Simulation summary

Compound	System	Method	Remark	Result
CH$_{3}$C(O)CHC(CH$_{2}$)O* + O* -> CH$_{2}$C(O)CHC(CH$_{2}$)O* + OH* on Ir (100)	-	rev-vdW-DF2	-	C-H distance in the transition state (breaking bond) 1.37 Å; H-O distance in the transition state (forming bond) 1.24 Å; magnitude of the transition state's imaginary frequency (rigid slab) 1145 cm-1; net Bader charge on the adsorbate in the transition state -1.34 e; zero-point correction to the forward barrier -0.13 eV
CH$_{2}$N(CH)CH$_{2}$CH$_{2}$N* → CHN(CH)CH$_{2}$CH$_{2}$N* + H* on Co/Si-terminated CoSi$_{2}$(110)	-	rev-vdW-DF2	-	C-H distance in the transition state (breaking bond) 1.72 Å; magnitude of the transition state's imaginary frequency (rigid slab) 683 cm-1; net Bader charge on the adsorbate in the transition state -2.89 e; zero-point correction to the forward barrier -0.17 eV
reaction Ru(dmpd)2* → Ru(CH3C(CH)CHC(CH2)CH3)(dmpd)* + H* on Ru(0001) precovered with 7.5 O per nm²	1.59 nm² cell, dmpd: 2,4-dimethylpentadienyl	rev-vdW-DF2	-	C-H distance in the transition state (breaking bond) 1.55 Å; magnitude of the transition state's imaginary frequency (rigid slab) 582 cm-1; net Bader charge on the adsorbate in the transition state 0.24 e; zero-point correction to the forward barrier -0.27 eV
the reaction Mo((CH3)3CN)2(N(CH3)2)2* → Mo((CH3)3CN)2(CH3NCH2)(N(CH3)2)* + H* on Mo(321) precovered with 5.4 Si per nm²	1.67 nm² cell	rev-vdW-DF2	-	C-H distance in the transition state (breaking bond) 1.54 Å; magnitude of the transition state's imaginary frequency (rigid slab) 856 cm-1; net Bader charge on the adsorbate in the transition state -2.11 e; zero-point correction to the forward barrier -0.18 eV
reaction Ru(acac)2* → Ru(CH3C(O)CHC(CH2)O)(acac)* + H* on Al/Ru-terminated RuAl(110)	acac: acetylacetonate	rev-vdW-DF2	-	C-H distance in the transition state (breaking bond) 1.44 Å; magnitude of the transition state's imaginary frequency (rigid slab) 773 cm-1; net Bader charge on the adsorbate in the transition state -1.32 e; zero-point correction to the forward barrier -0.15 eV
CH$_{3}$CH(CH$_{3}$)NC(CH$_{2}$)NCH(CH$_{3}$)CH$_{3}$* → CH$_{3}$CH(CH$_{3}$)NC(CH$_{2}$)NC(CH$_{3}$)CH$_{3}$* + H* on η2-CuAl(001) (Al/Cu-terminated, axis convention b < c < a)	-	rev-vdW-DF2	-	C-H distance in the transition state (breaking bond) 1.94 Å; magnitude of the transition state's imaginary frequency (rigid slab) 414 cm-1; net Bader charge on the adsorbate in the transition state -1.91 e; zero-point correction to the forward barrier -0.22 eV
reaction Rh(CH2CHCHCH2)(Cp)* → Rh(cyclo[CCHCHCHCH])(CH2CHCHCH2)* + H* on Rh(111) precovered with 12.7 H per nm²	slab cell with a surface area of 1.57 nm²	rev-vdW-DF2	the barrier may be too high, as the path starts above the reactants' lowest state	C-H distance in the transition state (breaking bond) 1.36 Å; magnitude of the transition state's imaginary frequency (rigid slab) 202 cm-1; net Bader charge on the adsorbate in the transition state 0.22 e; zero-point correction to the forward barrier -0.18 eV
decomposition of C$_{2}$H$_{5}$* into CH$_{3}$CH* and H* over Si/Ti-terminated TiSi$_{2}$(131) in the C54 phase (lattice constants ordered a < b < c)	-	rev-vdW-DF2	-	C-H distance in the transition state (breaking bond) 1.92 Å; magnitude of the transition state's imaginary frequency (rigid slab) 287 cm-1; net Bader charge on the adsorbate in the transition state -1.45 e; zero-point correction to the forward barrier -0.15 eV